First-principles data

Nb₂Co₂InSb (P-4m2, No. 115) was studied in r2SCAN+rVV10, where its atomic volume equals 17.2 Å^3/atom.